DFT results

| Compound | System | Functional | Remark | Vertical level above valence band of orthorhombic Hf0.5Zr0.5O2 (charge +1 to +2) [eV] | Relaxation energy after the vertical transition (charge +1 to +2) [eV] | Mass-weighted displacement ΔQ between the charge states (+2/+1) [amu^½ Å] |
|---|---|---|---|---|---|---|
| an O vacancy near the interface of orthorhombic Hf0.5Zr0.5O2(100) on amorphous Al2O3 | 5.1 Å into the amorphous Al2O3 from interface 1, at a site bonded to 3 Al | DFT-HSE06 | one site in one model; a metastable level; a nearby site is lower; a lower state of another sort isn't counted; a lower structure may be missing; this method missed its lab check; includes rebonding | 3.01 | 1.59 | 9.3 |